Calculated properties

Compound	Space group	System	lab value	Method	Remark	Magnetic moment [μB per atom]
AgCeSi2	Cmcm	(0 0 1) surface plane, film 8.3 angstroms in thickness	-	vdW-DF2	-	0.22
IrLi2Na2O4	C2/m	(0 0 1) surface plane, film 6.0 angstroms in thickness	-	DFT-r2SCAN	-	0.11
CoIrCaSi2	I-4m2	(1 0 0) surface plane, film 4.0 angstroms in thickness	-	DFT-HSE06	-	0.35
Co4PtNi4	I4/mmm	(110) surface, 21.2 Å film	-	DFT-PBEsol	-	1.09
hcp Ni	P63/mmc	(10-11) surface, 3.7 Å film	-	PBEsol+SOC	-	0.70
Ga4Mn2Y	I4/mmm	-	-	DFT-HSE06	-	0.98
CuCsF3	P4/mbm	(1 0 0) surface plane, film 12.9 angstroms in thickness	-	PBEsol+D3	-	0.01
CaLaCo4As4	P4/mmm	(101) surface, 11.1 Å film	-	DFT-PBEsol	-	0.11
Mn3Ge	P6_3/mmc	-	Mn3Ge (D0_22, I4/mmm): saturation moment per atom 0.23 μB (298 K, composition Mn3.4Ge)	DFT-PBEsol	-	1.10
MnTe2S6	C2/m	sheet, 2-layer	-	DFT-r2SCAN	-	0.33
PtNi2Cu3	Cm	(010) surface, 7.8 Å film	-	vdW-DF-C09	-	0.15
TiInK2Cl6	R-3	-	-	DFT (LDA)	-	0.10
YFe4Si2	P42/mnm	(100) surface, 7.0 Å film	-	DFT-HSE06	-	1.41
VMo2O6	P4_2/mnm	-	-	HISS	-	0.33
ReMn3O6	P2_1/c	(0 1 0) surface plane, film 5.2 angstroms in thickness	-	DFT-HSE06	not the ground state	1.40
FeNiTe	P-3m1	sheet, 2 layers	-	HSE06+D3(BJ)	-	1.25
CrFe2Al	P4/mmm	(110) surface, 3.9 Å film	-	r2SCAN+SOC	doubtful	0.49
MnSr3N3	P6_3/m	(0001) surface plane, film 10.4 angstroms in thickness	-	DFT-r2SCAN	-	0.28
Al2Ag2Co	R3m	(11-20) surface plane, film 8.4 angstroms in thickness	-	DFT-r2SCAN	-	0.34
Cu5Ni2Pt	I4/mmm	(1 0 0) surface plane, film 5.4 angstroms in thickness	-	HISS	-	0.24
oP10-iron tetraboride	-	(0 0 1) surface plane, film 9.0 angstroms in thickness	-	DFT-PBEsol	-	0.06
TiRh2	-	(010) film, about 12 Å thick, with Mn for the outermost Ti	-	DFT-HSE06	-	0.61
Mn6Pt2PdNi	P4mm	-	-	N12	doubtful	1.72
NbNi8	-	(100) film, about 11 Å thick ({110} on the underlying cubic axes), with Cu for the outermost Ni	-	HSEsol	-	0.27
orthorhombic copper germanate	Pmma	-	-	rev-vdW-DF2	-	0.19
NiRh3	Pm-3m	(1 1 1) surface plane, film 8.6 angstroms in thickness	-	DFT-HSE06	doubtful: the cells may be in different spin or electronic states, so their differences needn't come from the stated change	0.74
BaVS3 (barium vanadium sulfide)	Cmc2_1	(1 1 0) surface plane, film 23.0 angstroms in thickness	-	DFT-HSE06	-	0.20
Fe2C	Pbcm	(010) surface, 9.7 Å film	-	DFT-PBEsol	-	0.97
Co3Fe5	I4/mmm	(1 0 0) surface plane, film 9.9 angstroms in thickness	-	DFT-HSE06	-	2.53
RuFeAl2	Fm-3m	-	-	DFT-r2SCAN	-	0.36
TaMn2Co3	Cmmm	-	-	WC	-	1.61
Al4Cu2Co	Cm	(0 1 0) surface plane, film 5.5 angstroms in thickness	-	DFT-r2SCAN	-	0.21